DFT results

Within r2SCAN + T-matrix and Boltzmann transport, Si at an interstitial site in alpha-GaN (charge state +2, free-carrier scattering neglected, directionally averaged) (remark: this method missed its lab check on dopants that give free carriers; the defect's scattering is probably a little low; its structure depends on the supercell's size) is found to have a lattice thermal conductivity at 300 K for a defect concentration of 1 × 10¹⁷ cm⁻³ of 240 W m-1 K-1, a phononic thermal conductivity at 300 K with 1 × 10¹⁸ defects per cubic centimeter of 234 W m-1 K-1, a phonon contribution to the thermal conductivity at 300 K with 1 × 10¹⁹ defects per cm³ of 193 W m-1 K-1, a κ_latt(300 K) at a defect concentration of 1×10²⁰ cm⁻³ of 102 W m-1 K-1 and a phonon thermal conductivity at 300 K and a defect density of 1 × 10²¹ cm⁻³ of 42.0 W m-1 K-1.
In incorporated on the C sublattice in zinc-blende SiC (+1 charge state with 2 unpaired e⁻, excluding scattering by free carriers) was studied in HSE06 (partly with r2SCAN force constants) + T-matrix and Boltzmann transport (remark: the same calculation in r2SCAN missed its lab check on dopants that give free carriers; the defect's scattering is probably a little low; leaves out scattering by the defect's spin or reorientation; may not be converged in the phonon mesh; rough, as it's largely extrapolated to long waves; rough, as its electronic state depends on the k-points), where its phonon thermal conductivity at 300 K and a defect density of 1 × 10²¹ cm⁻³ equals 41.5 W m-1 K-1.
Within PBEsol (partly with r2SCAN force constants) + T-matrix and Boltzmann transport, S incorporated on the N sublattice in beta-Si₃N₄ (P6₃/m) (N site at Wyckoff 2c (3-fold axis), q = -1, without phonon–carrier scattering, defect density 1e20 cm⁻³, orientational average) (remark: the same calculation in r2SCAN missed its lab check on dopants that give free carriers; the defect's scattering is probably a little low; this method makes the pure crystal's conductivity far too high) is found to have a κ_lat at 300 K with the defect modeled as a pure force-constant perturbation of 92.2 W m-1 K-1.
Within r2SCAN + T-matrix and Boltzmann transport, a substitutional W dopant in C (Fd3̄m) (q = -1, S = 1/2, n_def = 1 × 10²⁰ cm⁻³, no scattering by free electrons or holes) (remark: this method missed its lab check on dopants that give free carriers; leaves out scattering by the defect's spin or reorientation; rough, as its electronic state depends on the k-points; the force constants are rough) is found to have a κ_lat at 300 K with the defects modeled as pure mass disorder of 494 W m-1 K-1 and a κ_lat at 300 K with the defect modeled as a pure force-constant perturbation of 613 W m-1 K-1.
Mn incorporated on the Zn sublattice in ZnInGaO₄ (R3m) (orientationally averaged, ordered configuration, 1×10²⁰ cm⁻³ defects in the +3 charge state with 2 unpaired electrons each, without scattering by free carriers) was studied in r2SCAN + T-matrix and Boltzmann transport (remark: this method missed its lab check on dopants that give free carriers; leaves out scattering by the defect's spin or reorientation; the real, disordered material conducts heat much less well), where its κ_lat at 300 K with the defects modeled as pure mass disorder equals 23.8 W m-1 K-1.
Within PBEsol (partly with r2SCAN force constants) + T-matrix and Boltzmann transport, Cr incorporated on the In sublattice in cubic InAs (F4̄3m) (charge state +1, 2 unpaired electrons, free-carrier scattering neglected, defect concentration 1 × 10²⁰ cm⁻³) (remark: the same calculation in r2SCAN missed its lab check on dopants that give free carriers; the defect's scattering is probably a little low; leaves out scattering by the defect's spin or reorientation; the host's gap nearly or wholly closes in this functional; sensitive to a small gap between the defect's levels) is found to have a κ_lat at 300 K with the defect modeled as a pure force-constant perturbation of 14.8 W m-1 K-1.
Ge incorporated on the Te sublattice in ZnTe (F4̄3m) (q = -2, defect density 1×10²⁰ cm⁻³, without phonon-carrier scattering) was studied in HSE06 (partly with r2SCAN force constants) + T-matrix and Boltzmann transport (remark: the same calculation in r2SCAN missed its lab check on dopants that give free carriers; the change in the bonds probably reaches beyond the atoms calculated), where its κ_lat at 300 K with the defects modeled as pure mass disorder equals 16.7 W m-1 K-1.
Within HSE06 (partly with r2SCAN force constants) + T-matrix and Boltzmann transport, Mo incorporated on the In sublattice in wurtzite InN (P6₃mc) (q = +3, defect density 1×10²⁰ cm⁻³, without phonon-carrier scattering) (remark: the same calculation in r2SCAN missed its lab check on dopants that give free carriers; the defect's scattering is probably a little low; the change in the bonds probably reaches beyond the atoms calculated; from a small supercell, whose images affect the defect strongly) is found to have a κ_lat perpendicular to c at 300 K of 56.0 W m-1 K-1 and a lattice thermal conductivity along the c axis at 300 K of 56.1 W m-1 K-1.
Zn incorporated on the Ga sublattice in alpha-Ga₂O₃ (charge state +1, 2 unpaired electrons, free-carrier scattering neglected, defect concentration 1 × 10²⁰ cm⁻³, directionally averaged) was studied in PBEsol (partly with r2SCAN force constants) + T-matrix and Boltzmann transport (remark: the same calculation in r2SCAN missed its lab check on dopants that give free carriers; the defect's scattering is probably a little low; leaves out scattering by the defect's spin or reorientation; the change in the bonds probably reaches beyond the atoms calculated; sensitive to a small gap between the defect's levels), where its lattice contribution to thermal conductivity at 300 K including boundary scattering with Lb = 20 nm equals 5.35 W m-1 K-1, its lattice contribution to thermal conductivity at 300 K including boundary scattering with Lb = 100 nm equals 8.11 W m-1 K-1 and its lattice contribution to thermal conductivity at 300 K including boundary scattering with Lb = 1000 nm equals 11.8 W m-1 K-1.
Within PBEsol (partly with r2SCAN force constants) + T-matrix and Boltzmann transport, P incorporated on the Zn sublattice in zinc-blende ZnSe (charge state +1, free-carrier scattering neglected) (remark: the same calculation in r2SCAN missed its lab check on dopants that give free carriers; the defect's scattering is probably a little low; from a small supercell, whose images affect the defect strongly) is found to have a lattice thermal conductivity at 300 K for a defect concentration of 1 × 10¹⁷ cm⁻³ of 18.1 W m-1 K-1, a phononic thermal conductivity at 300 K with 1 × 10¹⁸ defects per cubic centimeter of 17.4 W m-1 K-1, a phonon contribution to the thermal conductivity at 300 K with 1 × 10¹⁹ defects per cm³ of 14.4 W m-1 K-1, a κ_latt(300 K) at a defect concentration of 1×10²⁰ cm⁻³ of 8.71 W m-1 K-1 and a phonon thermal conductivity at 300 K and a defect density of 1 × 10²¹ cm⁻³ of 3.44 W m-1 K-1.
Within PBEsol (partly with r2SCAN force constants) + T-matrix and Boltzmann transport, Mg at an interstitial site in c-BN (neutral defects at 1e20 cm⁻³) (remark: the same calculation in r2SCAN missed its lab check; from a small supercell, whose images affect the defect strongly) is found to have a lattice contribution to thermal conductivity at 300 K including boundary scattering with Lb = 20 nm of 47.9 W m-1 K-1, a lattice contribution to thermal conductivity at 300 K including boundary scattering with Lb = 100 nm of 94.9 W m-1 K-1 and a lattice contribution to thermal conductivity at 300 K including boundary scattering with Lb = 1000 nm of 147 W m-1 K-1.
Within HSE06 (partly with r2SCAN force constants) + T-matrix and Boltzmann transport, Ga on Sn's site in rutile SnO2 (P42/mnm) (charge +1, no free-carrier scattering, 1e20 defects/cm³, averaged over directions) (remark: the same calculation in r2SCAN missed its lab check on dopants that give free carriers) is found to have a κ_lat at 300 K with the defects modeled as pure mass disorder of 44.6 W m-1 K-1.
Within PBEsol (partly with r2SCAN force constants) + T-matrix and Boltzmann transport, N incorporated on the O sublattice in wurtzite ZnO (charge q = 0, spin moment 1 μB, n_def = 1×10²⁰ cm⁻³, orientationally averaged) (remark: the same calculation in r2SCAN missed its lab check; leaves out scattering by the defect's spin or reorientation; the change in the bonds probably reaches beyond the atoms calculated; sensitive to a small gap between the defect's levels) is found to have a lattice contribution to thermal conductivity at 300 K including boundary scattering with Lb = 20 nm of 9.76 W m-1 K-1, a lattice contribution to thermal conductivity at 300 K including boundary scattering with Lb = 100 nm of 18.9 W m-1 K-1 and a lattice contribution to thermal conductivity at 300 K including boundary scattering with Lb = 1000 nm of 30.9 W m-1 K-1.
Au at an interstitial site in zinc-blende GaAs (q = +1, defect density 1×10²⁰ cm⁻³, without phonon-carrier scattering) was studied in HSE06 (partly with r2SCAN force constants) + T-matrix and Boltzmann transport (remark: the same calculation in r2SCAN missed its lab check on dopants that give free carriers; the defect's scattering is probably a little low; rough, as an atom is too loosely held to be harmonic), where its lattice thermal conductivity at 300 K with defect scattering from force-constant changes only (defect mass neglected) equals 21.2 W m-1 K-1.
Ti at an interstitial site in wurtzite AlN (charge state +2, 2 unpaired electrons, free-carrier scattering neglected, defect concentration 1 × 10²⁰ cm⁻³, directionally averaged) was studied in r2SCAN + T-matrix and Boltzmann transport (remark: this method missed its lab check on dopants that give free carriers; the defect's scattering is probably a little low; leaves out scattering by the defect's spin or reorientation), where its lattice thermal conductivity at 300 K with defect scattering from force-constant changes only (defect mass neglected) equals 180 W m-1 K-1.
W on Ga's site in zinc-blende GaSb (F-43m) (charge +1, 2 unpaired electrons, no free-carrier scattering, 1e20 defects/cm³) was studied in PBEsol (partly with r2SCAN force constants) + T-matrix and Boltzmann transport (remark: the same calculation in r2SCAN missed its lab check on dopants that give free carriers; leaves out scattering by the defect's spin or reorientation; the host's gap nearly or wholly closes in this functional), where its κ_lat at 300 K with the defects modeled as pure mass disorder equals 17.9 W m-1 K-1.